one-shot HSE06 on r2SCAN+rVV10 orbitals and geometries run on isolated Al2O3(001) slab of 6 cation layers built from the θ phase (C2/m), indexing cell: 11.8 × 2.9 × 5.6 Å, adsorbates: none (remark: not checked against measurements) finished: energy of the crystal that it was cut from relative to the bulk α (corundum, R-3c) phase = 45.1 meV per cation